DFT results

Calculations on the Σ11 (332) STGB with a [1-10] tilt axis in fcc Au with r2SCAN yield a largest interstitial void radius, measured to the nearest nucleus of 2.29 angstrom.
Calculations on the Σ65 (740)[001] symmetric tilt grain boundary in fcc Rh with r2SCAN yield a largest interstitial void radius, measured to the nearest nucleus of 2.23 angstrom.
With r2SCAN, we obtain for the Σ9 (5 5 11)/(1 1 13) asymmetric tilt CSL boundary about the [1-10] axis in fcc Ir a largest interstitial void radius, measured to the nearest nucleus of 2.09 angstrom.
With r2SCAN, we obtain for hcp Ru asymmetric GB, 37°, (-1 -1 2 1)/(-1 1 0 0) a largest interstitial void radius (void center to nearest nucleus) of 2.14 angstrom.